First-principles data

1. CoPtPdSi3 [P4mm], at 5 GPa: DFT (r2SCAN) N(E) within ~0.2 eV of EF 0.454 states/eV per atom